Compound & Space group & Theory & Result \\
\hline
Mg4Pt2InGa & P-6m2 & r²SCAN & Ga 4s electron count per atom (filled states) 1.5; occupied Ga 4s band centre relative to E$_{F}$ -6.47 eV; Ga 4p electron count per atom (filled states) 2.9; occupied Ga 4p band centre relative to E$_{F}$ -2.92 eV \\
Ca2Pd7ZnP3 & I-4m2 & r²SCAN & average Bader charge of Ca 1.44 e; average Bader charge of Pd -0.30 e; average Bader charge of Zn 0.52 e; average Bader charge of P -0.43 e \\
HgCrBr$_{3}$ & R-3 & r2SCAN+U+rVV10 & average volume of mercury atoms by Bader partitioning 41.3 Å³; average volume of chromium atoms by Bader partitioning 10.0 Å³; average volume of bromine atoms by Bader partitioning 31.7 Å³ \\
Sc$_{2}$IrGa$_{8}$ & P4/mmm & r²SCAN & real part of the dielectric function at 633 nm -2.5; dielectric loss factor ε″ at 633 nm wavelength 30 \\